First-principles data

r2SCAN shifted to the HSE06 gap run on LiPuSe2 in R-3m finished: refractive index at 589 nm (E ⊥ c) = 2.96, refractive index n_c at 589 nm = 2.51
r2SCAN+rVV10 run on NaSr3Br7 in Cmcm finished: volume per atom = 33.9 Å3/atom
r2SCAN run on La4AgAuN in Cmcm finished: partial DOS of La 5d states at E_F per eV and La atom = 1.25, partial DOS of La 4f states at E_F per eV and La atom = 0.090, partial DOS of Ag 4d states at E_F per eV and Ag atom = 0.076, partial DOS of Au 5d states at E_F per eV and Au atom = 0.11, partial DOS of N 2p states at E_F per eV and N atom = 0.066
r2SCAN run on LaMg8Pd4 in I4/mmm finished: bulk resistivity times mean free path along the axis where the product is largest = 22.7 ×10⁻¹⁶ Ω m²
r2SCAN run on NpB12H12 in P1 finished: effective electron mass at 15° to the ab-plane normal = 21 m0, conduction-band effective mass 17° off the ac-plane normal = 36 m0
r2SCAN run on TiW in Pmma finished: DOS(E_F) (with SOC) = 1.10 per eV per atom, cohesive energy E_c including the spin-orbit interaction = 6.10 eV/atom
r2SCAN+rVV10 shifted to the HSE06 gap run on Tl2ThTe3 in C2/m finished: computed offset of the absorption onset above the band gap = 0.55 eV, direct absorption onset at α = 10 μm⁻¹ = 2.51 eV, 589 nm absorption coefficient due to k-conserving transitions = 0.00 per μm, η_max of an ideal 0.5 μm thick solar cell (direct transitions only) = 11.9 %
HSE06 run on Sc2TeS in P63/mmc finished: computed band-gap energy (incl. SOC) = 0.00 eV
r2SCAN+rVV10 run on Cs2NaAsBr6 in Fm-3m finished: highest pure quadrupole resonance frequency of bromine = 114 MHz
r2SCAN+rVV10 shifted to the HSE06 gap run on CsSn3Br7 in C2/m finished: computed offset of the absorption onset above the band gap = 0.16 eV, direct absorption onset at α = 10 μm⁻¹ = 2.91 eV, 589 nm absorption coefficient due to k-conserving transitions = 0.00 per μm, η_max of an ideal 0.5 μm thick solar cell (direct transitions only) = 8.4 %
r2SCAN run on Ca4Rh3C5 in C2/m finished: perceptual lightness L* = 68, CIELAB a* (+ red, − green) = 1, color parameter b* = 0.00, C* = 1
r2SCAN run on Mn4Pd5In in Pmmm finished: In 5p electron count per atom (filled states) = 2.3, In 5p-band center vs. E_F (occupied states) = -3.93 eV
r2SCAN run on CaAu2InGa in P4/nmm finished: DOS(E_F) (with SOC) = 0.40 per eV per atom
r2SCAN+U+rVV10 run on K2LiMoCl6 in R-3m finished: hole eff. mass (ab plane) = 3.1 m0, m_h* along c = 8.3 m0
r2SCAN run on LaGaAl2 in Ama2 finished: free-carrier plasma frequency = 3.43 eV, root-mean-square Fermi velocity = 5.40 ×10⁵ m/s, figure of merit ρ_0λ = 24.4 ×10⁻¹⁶ Ω m², minimum plasma frequency = 2.68 eV, ω_p,max = 4.54 eV, resistivity–mean free path product along the best axis = 14.2 ×10⁻¹⁶ Ω m²
r2SCAN run on Y3Mg3CuAgAl in P-6 finished: bulk resistivity times mean free path along the axis where the product is largest = 30.0 ×10⁻¹⁶ Ω m²